Computed values

SiH2 adsorbed on α-cristobalite SiO2(101) with 2.4 OSiMe3 and 2.4 OH per nm², coverage 0.61 per nm², intact by rev-vdW-DF2//r2SCAN+rVV10 (remark: not checked against measurements; distant slab atoms move, so it may depend on the cell's size; one of several forms of this termination; at best metastable, as a reacted form is lower in r2SCAN+rVV10) -> adsorption energy (negative if bound) -1.01 eV